Within DFT-r2SCAN, He trapped at a vacancy of Si in Mo3Si (Pm-3n) (He next to 2 Mo and 4 Si, one Mo atom moved from its own site to a site of Si) (remark: not checked against measurements) is found to have a ZPE-uncorrected E_bind(He_i–vacancy) with attraction taken as positive of 3.24 eV and a vacancy trapping energy of interstitial helium with zero-point correction (positive when trapping is favorable) of 3.24 eV.
Within PBEsol ΔSCF on r2SCAN geometries, an O atom (bonded to 1 Si at 1.68 Å and 2 Hf at 2.06 to 2.17 Å; bonded to the added Si; 3.9 Å into the monoclinic HfO2(010) from the electrode's outer plane) at Si on Hf's site (3.2 Å into the monoclinic HfO2(010) from the electrode's outer plane) in a stack of m-HfO2(010) between Pt(111) electrodes (remark: atoms' shifts narrowly missed their lab check; one small model of the interface; atoms move off their sites) is found to have a ΔEB(O 1s) relative to the same atom in the defect-free system of 0.95 eV, a ΔEB^initial(O 1s) vs. the same atom without the defect of 0.54 eV and a final-state component of the O 1s CLS vs. the same atom in the defect-free cell of 0.41 eV.
An In atom (with a share of the trapped electrons; neighbours O at 2.06, 2.09 and 2.13 Å; nearest metal Zn at 2.72 Å; 1.82 Å from the defect) at an O vacancy holding one H (charge -1; as H on metal; the missing O was bonded to 1 In and 2 Zn; nearest metals Zn at 1.6 Å, Zn at 1.8 Å, In at 1.8 Å, Zn at 2.8 Å and In at 2.9 Å) in a-In–Ga–Zn–O with cation ratio In:Ga:Zn = 1:1:4 was studied in DFT-r2SCAN (remark: a learned potential made the glass; metals trap two of the electrons, and in HSE06 such forms are almost never as stable as charge +1), where its change in atomic-sphere s occupancy Δns (same atom, with the defect minus without) equals 0.10.
Within LAK on r2SCAN geometries, a Zn atom (bonded to 4 O at 1.87 to 2.32 Å) in amorphous In-Ga-Zn oxide (In:Ga:Zn = 1:3:6) (defect-free, quenched sample 8) (remark: such values missed their lab check; a learned potential made the glass) is found to have a C_Q (e²qQ/h) of ⁶⁷Zn of -35.7 MHz.
the gas-phase ion-pair formation e⁻ + NbHEt4 → NbEt4⁺ (rearranged) + H⁻ + e⁻ was studied in r2SCAN-D4//ωB97X-D3(BJ) (remark: not checked against measurements), where its thermochemical threshold at 0 K equals 7.24 eV.
Within DFT-r2SCAN, an added O atom (bonded to 6 Ti at 2.15 to 2.27 Å; 4.2 Å into the electrode from the electrode's outer plane) at O on N's site (4.2 Å into the electrode from the electrode's outer plane) in a stack of amorphous SiO2 film with TiN(001) top and bottom electrodes and 1.7 × 10¹⁴ cm⁻² of extra oxygen (remark: one small model of the interface) is found to have a ground-state atoms-in-molecules (AIM) charge on O of -1.46 e.
Within LAK on r2SCAN geometries, BAs (F-43m) with Se on 1.56% of the As sites (5.7×10²⁰ cm⁻³) (periodic array of neutral dopants, at the undoped r2SCAN lattice, no spin-orbit coupling) (remark: not checked against measurements) is found to have a ΔEV on doping (host-core aligned) of -0.036 eV, an unfolded spectral weight of the valence band maximum of 99 %, a selenium character of the valence band edge of 0.5 %, a doping-induced conduction band edge shift (aligned at the host cores) of -0.067 eV, a spectral weight retained by the conduction band edge of 97 % and a Se contribution to the conduction band minimum of 3.4 %.
Within r2SCAN+rVV10, a free-standing (0001) film of hexagonal La2O3, space group P-3m1, 4 cation layers thick (p(2×2), 2 peroxide-forming O adatoms on each face per 53 Å² cell, hkl on a = 3.9, b = 3.9, c = 6.1 Å) (remark: not checked against measurements) is found to have a d_1,2 (cation layers numbered from the surface, mean of both surfaces) of 3.388 angstrom and a d_2,3 (cation layers numbered from the surface, mean of both surfaces) of 3.126 angstrom.
The Nb–Zr complex (Nb_Hf–Zr_Hf) in monoclinic hafnium dioxide (charge -1, spin 1, about C1 symmetry, nucleus: O with 3 Hf at 2.13 to 2.21 Å and 1 Nb at 2.22 Å, 2.22 Å from the atom with the most spin) was studied in r2SCAN on HSE06 geometries (remark: in a test radical the isotropic part was over 25% off the all-electron value), where its isotropic hyperfine interaction with the oxygen-17 nucleus equals -1.59 MHz and its anisotropic ¹⁷O hyperfine coupling constant b (A∥ = a + 2b) equals -1.71 MHz.
Within B3LYP-D4/C-PCM, the wet-etch step hydrolysing the Ge-H bond of Ge(SiH3)3-H (SiGe cluster model) with water and assisting H3PO4 (reactants plus 3 explicit H2O, etchant conc. 1 M, direct non-adduct route) (remark: this method missed its lab check; ωB97M-V's barriers for Ge and SiGe are far above those from measured etch rates) is found to have a free-energy increase ΔG at 25 °C between the two states identified by ωB97M-V as setting the barrier of 144.2 kJ mol⁻¹.
The nearest metal to an H on metal at an O vacancy holding one H (charge +1) in amorphous Ga-Zn oxide (Ga:Zn = 1:1) was studied in LAK ΔSCF on r2SCAN geometries (remark: not checked against measurements; a learned potential made the glass; without the cell's charged background, about 0.2 eV higher per unit of positive charge; some sites include a lasting rearrangement of the glass), where its avg. ΔBE(Zn 2p) (10 Zn sites, vs. mean Zn BE of the defect-free film) equals 0.30 eV, its ΔEB(Zn 2p) relative to the Zn average in the defect-free film (minimum of 10 Zn sites) equals -0.05 eV and its Zn 2p core-level binding energy shift relative to the Zn average in the defect-free film (maximum over 10 sites where the atom is Zn) equals 0.65 eV.
Within r2SCAN+rVV10, HfS2 (hafnium disulphide) (P-3m1, No. 164) (1T phase, [2-1-10] uniaxial tensile loading, remaining stresses relaxed to zero) (remark: past the first instability in r2SCAN+rVV10) is found to have a true axial stress σt under 15% tensile strain of 15.3 GPa, a true axial stress σt under 17.5% tensile strain of 16.9 GPa, a true axial stress σt under 20% tensile strain of 18.4 GPa, a true axial stress σt under 22.5% tensile strain of 19.6 GPa, a true axial stress σt under 23.8% tensile strain of 20.1 GPa and a true axial stress σt under 25% tensile strain of 20.4 GPa.
The S–vacancy complex (S_C–V_C) in 4H-carborundum (on a hexagonal C lattice site and a quasi-cubic C lattice site, respectively, total spin moment 0 μB in the +2 charge state and 1 μB in the +1 charge state) was studied in r2SCAN + one-dimensional multiphonon theory with HSE06 coupling (remark: from an extrapolated curve; other routes probably dominate; such values missed their lab check badly, and real capture can be far faster), where its direct multiphonon electron capture cross-section at 300 K, charge state +2 equals 6.1e-18 cm².
A B interstitial (B_i) in TaN (tantalum mononitride) (P-62m, No. 189) (a further low-energy defect structure, host N dislodged to an off-lattice position by B taking its site, 5 Ta and 1 N around the B atom, which lies 0.06 Å from the closest ideal N site) was studied in r2SCAN+rVV10 on rescaled r2SCAN geometries (remark: not checked against measurements), where its energy above the r2SCAN most stable configuration, 1-fold N-coordinated B with host N shifted from its lattice positions, ZPE not included equals 0.06 eV.
solid C8H24B2N2 (SMILES CC(C)(C)[NH+]1[BH2-][NH+](C(C)(C)C)[BH2-]1) (molecular solid, Pbca (No. 61), 4 formula units per unit cell) was studied in rev-vdW-DF2, where its density equals 0.997 g/cm³, its shortest lattice parameter equals 7.265 angstrom, its intermediate unit cell dimension equals 9.214 angstrom, its longest unit-cell edge equals 16.920 angstrom and its lowest optic mode frequency at the Brillouin-zone centre equals 11 1/cm.
Within r2SCAN+rVV10//rev-vdW-DF2, an adlayer of AlCl on Rh(100) (1.16 nm² cell) (remark: not checked against measurements; the surface itself rearranges) is found to have an average chemisorption or physisorption energy per adsorbate at 12.9 per nm², negative if bound of -3.68 eV.
Li on Mo's site in Mo2N (I41/amd) was studied in DFT-r2SCAN (remark: not checked against measurements; the host's order may not be its lowest; the perfect host can distort, which makes this less sure; the ideal crystal is unstable in this method; may not be converged with the cell's size), where its solution energy of Li relative to bulk Li and bulk Mo equals -1.21 eV.
An O atom (bonded to 2 In and 2 Zn; 3.14 Å from the defect) at an O vacancy with one H 2.5 Å away (charge -1; as H on metal; the missing O was bonded to 2 Ga and 1 Zn; the metals nearest to the vacant site are Ga at 1.4 Å, Zn at 1.6 Å, Ga at 2.9 Å, Ga at 3.4 Å and Zn at 3.4 Å) in amorphous In-Ga-Zn oxide (In:Ga:Zn = 2:3:1) was studied in DFT-r2SCAN (remark: such values missed their lab check; a learned potential made the glass; metals trap two of the electrons, and in HSE06 such forms are almost never as stable as charge +1), where its ¹⁷O quadrupolar coupling constant C_Q equals -2.26 MHz and its electric field gradient asymmetry parameter equals 0.41.
Substitutional Cl on the Sb site (Cl_Sb) in ordered Ga0.5Al0.5Sb (P-4m2, No. 115) (alloy with an ordered atomic arrangement) was studied in DD-RSH-CAM (remark: a charge may not be stable), where its lower limit of the stable charge states equals -1 e.
Within r2SCAN ΔSCF on r2SCAN+rVV10 geometries, a surface O atom (bonded to H and 2 Zn; accepting an H bond from O; 0.2 Å above the adsorbate-free surface's top heavy atom; one of 2 alike) beside reacted AlCl3 (split into AlCl2 (on O and Zn) and Cl (on Zn)) on hydroxylated (0001) slab of wurtzite ZnO (bridging OH: 5.6 nm⁻²) (surface coverage 0.92 nm⁻²) (remark: its lab check passed, but had no case like this; the slab has an unscreened polarization field; the slab's own field lowers the top's lines by roughly 0.2 eV against the substrate's; other products may be lower) is found to have an O 1s binding energy (referenced to the vacuum level of the adsorbate-free surface, calibrated to one measured line) of 534.38 eV, an oxygen 1s core-electron binding energy shift (ΔCEBE) from the same level in the substrate of 1.11 eV and an initial-state part of BE(O 1s) − BE(substrate O 1s) of 0.06 eV.
Within LAK ΔSCF on r2SCAN geometries, an In atom (neighbours O at 2.09, 2.15, 2.18, 2.23 and 2.55 Å; H at 1.82 Å; nearest metal Zn at 2.80 Å; 1.82 Å from the defect) at an O vacancy with one H 3.4 Å away (charge -1; as H on metal; the missing O was bonded to 3 In and 1 Zn; the metals nearest to the vacant site are Zn at 1.6 Å, In at 1.9 Å, In at 1.9 Å, In at 2.8 Å and In at 3.4 Å) in amorphous In-Zn oxide (In:Zn = 1:1) (remark: not checked against measurements; a learned potential made the glass; it may ionize in a larger cell; metals trap two of the electrons, and in HSE06 such forms are almost never as stable as charge +1; without the cell's charged background, about 0.2 eV higher per unit of positive charge) is found to have a XPS chemical shift ΔEb of the In 3d level relative to its mean in the defect-free film of -0.07 eV.
Within r2SCAN+rVV10, the band of the antisymmetric Mo-N stretch of N bonded to C and Mo (mixed with the C-N stretch of N bonded to C and Mo; rock of CH3 bonded to C; one mode per cell) at the reacting site after the step Si-H* + Mo(NtBu)2(NMe2)2 → Si-Mo(NtBu)2(NMe2)* + HNMe2 on H-saturated Si(100)-2×1 (two H per dimer, one on each Si) (cell area 1.2 nm²) (remark: not checked against measurements; the product may have lower forms) is found to have an absolute IR intensity A per cell (E-field perpendicular to the surface) of 0.0 km/mol.
HfS2 (P-3m1) with Nb on 2.08% of the Hf sites (3.1×10²⁰ cm⁻³) (bulk layered crystal, periodic array of neutral dopants, at the undoped r2SCAN+rVV10 lattice, site symmetry 2/m, no spin-orbit coupling) was studied in TASK on r2SCAN+rVV10 geometries (remark: not checked against measurements; another form is close in energy, and other methods may prefer it), where its theoretical average energy of the next-to-lowest majority-spin dopant-induced band in the gap, from the valence band edge equals 1.54 eV, its theoretical lowest energy of the second-lowest majority-spin impurity band in the forbidden gap, measured from the valence-band maximum equals 1.44 eV, its theoretical top of the second-lowest in-gap impurity band (majority spin) vs. VBM equals 1.61 eV, its occupation of the second-lowest majority-spin in-gap impurity band equals 0.0 %, its on-site Nb contribution to the second-lowest majority-channel impurity band in the forbidden gap equals 62 % and its weight of the second-lowest majority-spin in-gap impurity band on the atoms neighboring Nb equals 15 %.
Within rev-vdW-DF2//r2SCAN+rVV10, the reaction La-O-H* + TiCl4 → La-O-TiCl3* + HCl (next cycle's ligand exchange; following O-H* + LaCp3 → O-La(C5H5)2* + CpH and then O-La(C5H5)2* + H2O → O-La(C5H5)(OH)* + CpH and then O-La(C5H5)(OH)* + H2O → O-La(OH)2* + CpH; the grafted La is bonded to two O and two OH of the surface) on (101) face of α-cristobalite (SiO2) bearing 4.9 single silanols (≡Si–OH) per square nanometre (1.63 nm² supercell) (remark: r2SCAN+rVV10 missed its lab check on barriers; a lower path may exist; the starting surface has a lower form) is found to have an activation energy Ea measured from the adsorbed state of 0.66 eV, a relative energy of the TS (separated reactants = 0) of -1.02 eV, a reverse barrier from the adsorbed products of 0.21 eV and an overall ΔE‡ including the desorption step (greatest rise from any state to any that follows it) of 0.77 eV.